DFT results

SeSn$_{3}$Te$_{2}$ in No. 15, -1.6% biaxial strain parallel to (001); SOGGA; elastic strain energy 3.119 meV/atom; average in-plane normal stress (+ tensile, − compressive) -1.028 GPa
Fe$_{3}$Mn in No. 166, [0001] axis strained uniaxially by +2.4%; PET-OMat-S (machine-learned potential); elastic strain energy 4.872 meV/atom; uniaxial stress (tension positive) 5.511 GPa
aluminum monoselenide, sheet, +2% in-plane biaxial strain; MACE-MPA-0 (machine-learned potential); elastic strain energy 5.815 meV/atom; mean in-plane 2D stress (positive = tensile) 1.461 N/m
CuN$_{2}$P in No. 122, +0.8% biaxial strain parallel to (100); PET-OMat-S (machine-learned potential); elastic strain energy 1.184 meV/atom; average in-plane normal stress (+ tensile, − compressive) 2.405 GPa
Cs2InF5 in P4/mmm, -0.75% biaxial strain in the (001) plane; SevenNet-0 (machine-learned potential); elastic strain energy 0.253 meV/atom; average in-plane normal stress (+ tensile, − compressive) -0.219 GPa
Sb$_{3}$ScSe$_{6}$ in No. 166, +1% equibiaxial strain in (0001), other strain components zero; r2SCAN+rVV10; elastic strain energy 1.825 meV/atom; average in-plane normal stress (+ tensile, − compressive) 1.150 GPa
MnPd$_{3}$Zn$_{4}$ in No. 123, +2% biaxial strain parallel to (001); MACE-MPA-0 (machine-learned potential); elastic strain energy 2.146 meV/atom; average in-plane normal stress (+ tensile, − compressive) 1.373 GPa
shandite-type Co$_{3}$S$_{2}$Sn$_{2}$, -1% biaxial strain parallel to (10-10); PET-OMat-S (machine-learned potential); elastic strain energy 1.947 meV/atom; average in-plane normal stress (+ tensile, − compressive) -2.022 GPa
cubic potassium hexachlororhenate, [001] axis strained uniaxially by +3%; MACE-MPA-0 (machine-learned potential) (remark: not the ground state); elastic strain energy 1.124 meV/atom; uniaxial stress (tension positive) 0.423 GPa
AsCsK$_{2}$O$_{4}$ in No. 121, [110] axis strained uniaxially by -0.5%; DFT-PBEsol; elastic strain energy 0.026 meV/atom; uniaxial stress (tension positive) -0.068 GPa
Sr2Pt4Ga3Al in P-4m2, +2% uniaxial strain along [001], other dimensions held; PET-MAD-S 1.6 (machine-learned potential); elastic strain energy 2.913 meV/atom; uniaxial stress (tension positive) 2.308 GPa
FeMn$_{3}$Ni$_{3}$ in No. 160, [0001] axis strained uniaxially by +1.6%; MEAM (force field); elastic strain energy 1.797 meV/atom; uniaxial stress (tension positive) 3.072 GPa
CoGeMnRh in No. 216, [111] axis strained uniaxially by +1%; PET-OMat-S (machine-learned potential); elastic strain energy 0.896 meV/atom; uniaxial stress (tension positive) 2.210 GPa
Co5Cu3 in R-3m, +2.25% biaxial strain in the (0001) plane; EAM (force field); elastic strain energy 10.33 meV/atom; average in-plane normal stress (+ tensile, − compressive) 5.924 GPa
Cu$_{4}$Hg$_{5}$Mn in No. 123, -1.2% biaxial strain parallel to (001); MACE-MPA-0 (machine-learned potential); elastic strain energy 0.114 meV/atom; average in-plane normal stress (+ tensile, − compressive) -0.049 GPa
Sr4Te3S in Pm-3m, +2% uniaxial strain along [001], other dimensions held; PET-OMat-S (machine-learned potential); elastic strain energy 3.218 meV/atom; uniaxial stress (tension positive) 1.386 GPa